Simulation summary

* GaB5N4P2 (space group Cm, #8), at 2 GPa: GFN1-xTB (tight binding) calculated VBM–CBM gap 0.00 eV
* CaCdBr4 (space group P2/m, #10), under uniaxial strain of -1.5% in the [001] direction: HSE06@PBE calculated VBM–CBM gap 4.15 eV
* CsAuSe (space group Cmcm, #63), under biaxial strain of +2.25% in the (001) plane, other dimensions fixed: WC calculated VBM–CBM gap 1.61 eV
* LaGa2 (space group P6/mmm): PW91 stiffness matrix element C13 34.25 GPa, stiffness matrix element C33 101.7 GPa, stiffness matrix element C44 52.24 GPa, ν_VRH 0.199, longitudinal wave velocity of the polycrystalline aggregate 4.632 km s⁻¹, polycrystalline transverse sound velocity 2.840 km s⁻¹